compound	case	functional	remark	result
a-In–Ga–Zn–O with cation ratio In:Ga:Zn = 2:3:1	Zn atom (bonded to 4 O; 3.48 Å from the defect) at an O vacancy (charge 0; the missing O was bonded to 1 In and 2 Ga; nearest metals In at 1.4 Å, Ga at 2.0 Å, Ga at 2.5 Å, Zn at 3.5 Å and Ga at 3.5 Å)	r2SCAN	such values missed their lab check; a learned potential made the glass	C_Q(⁶⁷Zn) 27.9 MHz; asymmetry parameter of the nuclear quadrupole interaction 0.43
amorphous In-Zn-O with In:Zn = 1:2	Zn atom (bonded to 4 O; 3.77 Å from the defect) at interstitial H (charge +1; as a hydroxyl; nearest metals Zn at 2.5 Å, In at 2.5 Å, In at 2.7 Å, In at 2.7 Å and In at 2.8 Å)	LAK on r2SCAN geometries	such values missed their lab check; a learned potential made the glass	C_Q(⁶⁷Zn) -20.1 MHz
amorphous InGaZnO4 cooled from the melt at 270 K/ps	Zn atom (bonded to 4 O at 1.88 to 2.07 Å), defect-free, quenched sample 4	LAK on r2SCAN geometries	such values missed their lab check; a learned potential made the glass	C_Q(⁶⁷Zn) -25.7 MHz
amorphous Ga-Zn oxide (Ga:Zn = 1:1)	Zn atom (bonded to 4 O; 3.71 Å from the defect) at an O vacancy (charge +2; the missing O was bonded to 2 Ga and 2 Zn; nearest metals Ga at 2.5 Å, Zn at 2.6 Å, Zn at 3.0 Å, Ga at 3.1 Å and Zn at 3.1 Å)	r2SCAN	such values missed their lab check; a learned potential made the glass	C_Q(⁶⁷Zn) -16.4 MHz; asymmetry parameter of the nuclear quadrupole interaction 0.53
amorphous In-Zn-O with In:Zn = 1:3	Zn atom (bonded to 4 O; 3.80 Å from the defect) at interstitial H (charge +1; as a hydroxyl; nearest metals Zn at 2.1 Å, Zn at 2.4 Å, In at 2.6 Å, In at 2.7 Å and Zn at 2.7 Å)	LAK on r2SCAN geometries	such values missed their lab check; a learned potential made the glass; includes a lasting rearrangement of the glass; the sign means little, as η is near 1	C_Q(⁶⁷Zn) -17.0 MHz
a-In–Ga–Zn–O with cation ratio In:Ga:Zn = 3:1:2	Zn atom (bonded to 4 O at 1.88 to 2.02 Å), defect-free, quenched sample 5	HSE06 on r2SCAN geometries	such values missed their lab check; a learned potential made the glass; the sign means little, as η is near 1	C_Q(⁶⁷Zn) 16.4 MHz
amorphous In-Zn-O with In:Zn = 1:1	Zn atom (bonded to 5 O; 2.77 Å from the defect) at an O vacancy (charge +2; the missing O was bonded to 3 In and 1 Zn; nearest metals Zn at 2.1 Å, In at 2.4 Å, In at 2.6 Å, In at 2.7 Å and Zn at 2.8 Å)	r2SCAN	such values missed their lab check; a learned potential made the glass	C_Q(⁶⁷Zn) -15.2 MHz; asymmetry parameter of the nuclear quadrupole interaction 0.70
a-In–Ga–Zn–O with cation ratio In:Ga:Zn = 2:1:1	Zn atom (bonded to 5 O; to 4 O without the defect; 2.45 Å from the defect) at interstitial H (charge +1; as a hydroxyl; nearest metals Zn at 2.5 Å, Ga at 2.5 Å, In at 2.6 Å, Ga at 2.7 Å and In at 2.8 Å)	LAK on r2SCAN geometries	such values missed their lab check; a learned potential made the glass	C_Q(⁶⁷Zn) -33.2 MHz
a-In–Ga–Zn–O with cation ratio In:Ga:Zn = 1:3:2	Zn atom (bonded to 5 O at 1.92 to 2.24 Å), defect-free, quenched sample 3	LAK on r2SCAN geometries	such values missed their lab check; a learned potential made the glass	C_Q(⁶⁷Zn) 9.4 MHz
a-In–Ga–Zn–O with cation ratio In:Ga:Zn = 1:3:6	Zn atom (bonded to 4 O; to 5 O without the defect; 2.91 Å from the defect) at an O vacancy (charge 0; the missing O was bonded to 1 Ga and 3 Zn; nearest metals Zn at 1.4 Å, Zn at 1.6 Å, Zn at 2.0 Å, Ga at 2.5 Å and Zn at 2.9 Å)	r2SCAN	such values missed their lab check; a learned potential made the glass	C_Q(⁶⁷Zn) 42.5 MHz; asymmetry parameter of the nuclear quadrupole interaction 0.42
amorphous In-Ga-Zn oxide (In:Ga:Zn = 2:1:2)	Zn atom (bonded to 4 O; 3.93 Å from the defect) at interstitial H (charge -1; as H on metal; nearest metals Zn at 1.5 Å, Zn at 1.9 Å, Zn at 2.3 Å, In at 2.7 Å and Zn at 3.3 Å)	LAK on r2SCAN geometries	such values missed their lab check; a learned potential made the glass; usually not the lowest form at this charge; includes a lasting rearrangement of the glass	C_Q(⁶⁷Zn) -10.9 MHz
amorphous In-Zn-O with In:Zn = 2:1	Zn atom (bonded to 4 O at 1.93 to 2.13 Å), defect-free, quenched sample 2	r2SCAN with semicore states	such values missed their lab check; a learned potential made the glass	C_Q(⁶⁷Zn) -30.1 MHz